PBEsol ΔSCF on r2SCAN+rVV10 geometries gives an F atom (bonded to Ti; accepting an H bond from O; one of 3 alike) of intact adsorbed TiF4 on amorphous HfO₂ with 6.7 OH groups/nm² (surface concentration Γ = 0.84 nm⁻²) (remark: its lab check passed, but had no case like this; one small patch, and a learned potential made the glass; partly dissociated, with a bond stretched by over 18%; a bond of the surface opens) a core-level F 1s binding energy (from the vacuum level of the adsorbate-free surface, calibrated to one measured line) of 689.43 eV.

RPBE ΔSCF on r2SCAN+rVV10 geometries predicts that an F atom (bonded to 2 Cu of the surface; one of 2 alike) of reacted NF3 (split into FN (on Cu) and 2 × F (on Cu)) on adsorbate-free Cu (100) facet (surface concentration Γ = 0.99 nm⁻²) (remark: its lab check passed, but had no case like this; other products may be lower) has a core-level F 1s binding energy (from the Fermi level, calibrated to one measured line) of 682.82 eV.

PBEsol ΔSCF on r2SCAN+rVV10 geometries gives an F atom (bonded to Si; F-Si 1.63 Å) of intact adsorbed SiF4 on clean (1̄11)-oriented monoclinic ZrO₂ surface (surface concentration Γ = 0.75 nm⁻²) (remark: its lab check passed, but had no case like this; at best metastable, as a reacted form is lower) a core-level F 1s binding energy (from the vacuum level of the adsorbate-free surface, calibrated to one measured line) of 690.47 eV.

r2SCAN ΔSCF on r2SCAN+rVV10 geometries predicts that an F atom (in C5HF6O2; bonded to C; one of 6 alike) of reacted hexafluoroacetylacetone (enol) (split into C5HF6O2 (on Zn) and H (on O)) on hydroxylated wurtzite ZnO(101̄0) with 3.0 terminal OH, 3.0 bridging OH and 3.0 H₂O per nm² (surface concentration Γ = 0.75 nm⁻²) (remark: its lab check passed, but had no case like this; other products may be lower) has a core-level F 1s binding energy (from the vacuum level of the adsorbate-free surface, calibrated to one measured line) of 693.12 eV.

PBEsol ΔSCF on r2SCAN+rVV10 geometries predicts that an F atom (in F3Si; bonded to Si; one of 2 alike) of reacted SiF4 (split into F3Si (on N and Si) and F (on Si)) on bare β-Si3N4(0001) (coverage 0.67 per nm²) (remark: its lab check passed, but had no case like this; the surface is metastable, as it has a lower form; other products may be lower) has a core-level F 1s binding energy (from the vacuum level of the adsorbate-free surface, calibrated to one measured line) of 693.11 eV.

r2SCAN ΔSCF on r2SCAN+rVV10 geometries predicts that a surface F atom (bonded to Al, and to Ga of the adsorbate; 0.1 Å below the adsorbate-free surface's top heavy atom; one of 2 alike) beside reacted GaMe3 (split into C2H6Ga (on Al and F) and CH3 (on Al)) on AlN (0001) face with adsorbed fluorine (F/top-layer Al atomic ratio = 0.75) (surface concentration Γ = 1.00 nm⁻²) (remark: its lab check passed, but had no case like this; the slab has an unscreened polarization field; the slab's own field lowers the top's lines by roughly 0.55 eV against the substrate's; other products may be lower) has a core-level F 1s binding energy (from the vacuum level of the adsorbate-free surface, calibrated to one measured line) of 692.20 eV.